Compound & Space group & Case & Method & Remark & Result \\
\hline
CdHgZnTe₃ & P3m1, #156 & (112̄0) surface plane, 4.5 Å slab & PBE+D3(BJ) & doubtful: it includes the strain energy of another functional's geometry & E_surf 0.29 J/m² \\
SnMoS₂Se₂ & P3m1, #156 & V_Mo⁰ (site 2 of 2), periodic cell with 36 atoms & r2SCAN+rVV10 & - & average nearest-neighbor outward relaxation at the defect site 0.186 Å; maximum atomic displacement in the host lattice 0.446 Å \\
MgInAlO4 & R3m & neutral Al vacancy, 28-atom cell & PBE & - & calculated widest band gap in the vicinity of the Fermi level 2.176 eV; calculated energy of the lowest unoccupied state relative to the highest occupied state 0.000 eV \\
BaSrZrTiO6 & Pmm2 & - & PBEsol & - & me* 0.65 m₀ \\
BaMn₂P₂ & - & (101) film, about 7 Å thick, with antimony in place of the outermost phosphorus & PBEsol & - & nearest-neighbor distance averaged over all atoms 2.479 Å; vertical distance between the top and bottom atoms 7.048 Å; substituent–host NN distance in the slab 2.504 Å \\
AgInGe₂O₆ & R3̄, #148 & - & MACE-MPA-0 (machine-learned potential) & - & frequency of the lowest Γ-point optical mode (negative values denote imaginary frequencies) 35.91 1/cm \\
TaGe₂Sb & R3m, #160 & (112̄0) surface plane, 5.5 Å slab & PW91 & - & electronic DOS in a window of about ±0.2 eV centered on the Fermi energy 0.604 states/eV per atom \\
wurtzite boron phosphide & P6₃mc, #186 & (112̄0) surface plane, 4.8 Å slab & PBE & - & E_surf 1.71 J/m² \\
ordered Ga₀.₅Al₀.₅Sb & Cm, #8 & (010) surface plane, 11.2 Å slab & PBE & - & nearest-neighbor distance averaged over all atoms 2.768 Å; separation of the film's two opposite outermost atomic planes 9.285 Å; shortest nearest-neighbor distance 2.682 Å \\
In₆Al & C2/m, #12 & (100) surface plane, 11.7 Å slab & PW91 & - & electron work function 3.90 eV \\
Ga₂AlP₃ & P3m1, #156 & Fe_Ga (site 1 of 2), 1 out of 8 & PBEsol & - & substitution energy 1.87 eV \\
ordered Sn₀.₂₅Si₀.₅Ge₀.₂₅ & Fmm2, #42 & - & r²SCAN & - & V/N 25.5 Å³/atom \\
WNi & P4/mmm & - & MACE-MPA-0 (machine-learned potential) & - & formation enthalpy 0.06 eV atom⁻¹ \\
ordered Sn₀.₅Ge₀.₅N & Ima2, #46 & (010) surface plane, 3.8 Å slab & PBE & doubtful: it includes the strain energy of another functional's geometry & E_surf 0.98 J/m² \\
L12 TaCo₃ & Pm3̄m, #221 & - & LDA (VWN) & - & electronic DOS in a window of about ±0.2 eV centered on the Fermi energy 0.997 states/eV per atom; mean Fermi velocity ⟨vF⟩ 2.592 10⁵ m/s \\
Tl3AsSe2S & Cm & (010) surface, 14.4 Å film & r²SCAN & - & calculated energy gap 1.34 eV \\